Calculated properties

[MS-PBEl] Y2OsAgC in P4/mmm: density of states within about 0.2 eV of the Fermi energy = 0.424 states/eV per atom
[DFT-r2SCAN] Rb2TiBr2Cl4 in I4/mmm (remark: doubtful): hole effective mass m_h* harmonically averaged over directions = 1.373 m_0
[PET-MAD-S 1.6 (machine-learned potential)] NbV5 in P-3m1: second-order elastic constant C44 = 32.32 GPa, ν_H = 0.411, longitudinal sound speed in the polycrystalline material = 4.997 km/s, speed of sound (shear waves, polycrystal) = 1.938 km/s, Θ_D (elastic) = 269.3 K
[PET-OMat-S (machine-learned potential)] CuGeP2 in I-42d, -1% isotropic strain within the (001) plane: volume per atom = 19.0 Å³/atom